Cu4SnP10 [#160], Se_P (site 1 of 4), 1 of 20 replaced
functional: MACE-MPA-0 (machine-learned potential)
substitutional energy: 0.44 eV

Si7C [#215]
functional: GFN1-xTB (tight binding)
longitudinal sound velocity v_l (polycrystalline): 8.736 km s⁻¹
transverse elastic wave velocity in the polycrystal: 4.753 km s⁻¹
elastic Debye temperature θ_D: 592.6 K

ordered W0.5Mo0.5Se2 [#59], ultrathin sheet, 1 monolayer
functional: r2SCAN+rVV10
ionization potential (IP): 5.43 eV

scandium orthoaluminate (ScAlO3) [#161]
functional: r2SCAN meta-GGA
remark: doubtful: it includes the strain energy of another functional's geometry
formation energy per atom: -3.52 eV atom⁻¹

zinc blende tin monocarbide(110) surface, H-terminated 3.6 Å slab
functional: PBE+D3
ionization potential (IP): 4.98 eV

CdI2-type stannic selenide, ultrathin sheet, 2 layers thick
functional: PET-OMat-S+D3(BJ) (machine-learned potential)
cleaving energy: 0.39 J m-2

Ge5C [#189]
functional: GFN1-xTB (tight binding)
electronic density of states near the Fermi level (within about 0.4 eV): 0.067 states/eV per atom

alpha-calcium difluoride, Cu_i⁰, Ca-rich case, periodic cell with 24 atoms
functional: DFT-LDA
remark: doubtful: it includes the strain energy of another functional's geometry
formation energy E_f: 5.15 eV

β-copper monochloride(10-10) surface, film thickness 13.2 Å
functional: GGA-PBE
remark: doubtful: the cells may differ in a second way, such as a distortion that only some of them made, so their differences needn't come from the stated change
ionization potential (IP): 5.36 eV

NiCu2(111) surface [#225], film thickness 9.3 Å
functional: GGA-PBEsol
calculated band gap: 0.00 eV

TaAsO5 [#129], V_Ta⁰, vs. pure elements, 28 atoms/cell
functional: MACE-MPA-0 (machine-learned potential)
formation energy E_f: 18.18 eV

TiFeS2 [#164]
functional: vdW-DF2
remark: doubtful
electronic density of states near the Fermi level (within about 0.2 eV): 0.729 states/eV per atom
average v_F: 2.493 10⁵ m/s
spin polarization near the Fermi level: -64.01 %
largest on-site spin moment: 2.637 μB